Computed values

When Al3Ag [No. 123] (-3% biaxial strain parallel to (001)) is calculated with GGA-PBEsol, the E(ε) − E(0) is 18.95 meV per atom and the mean in-plane stress σ∥ (positive = tensile) is -6.599 GPa.

When Zn4MgCaAs4 [No. 10] (-2.4% biaxial strain parallel to (001)) is calculated with GGA-PBEsol, the E(ε) − E(0) is 9.440 meV per atom and the mean in-plane stress σ∥ (positive = tensile) is -3.323 GPa.

We ran PET-OMat-S (machine-learned potential) on IrRh2Co3 [Cm] (+6.75% shear strain between [010] and [001]) and found that its E(ε) − E(0) is 19.15 meV per atom and its shear stress is 7.041 GPa.

When Nb2SrBa3O9 [No. 164] (+3% biaxial strain parallel to (0001)) is calculated with GGA-PBE (remark: doubtful), the E(ε) − E(0) is 15.08 meV per atom.